At the r2SCAN level, an O atom (bonded to 2 In and 1 Ga at 1.81 to 2.12 Å) in low-density amorphous InGaZnO4 (5.24 g/cm³) (defect-free, quenched sample 8) (remark: such values missed their lab check; a learned potential made the glass) shows a C_Q(¹⁷O) of 5.50 MHz and an electric-field-gradient (EFG) asymmetry η of 0.31.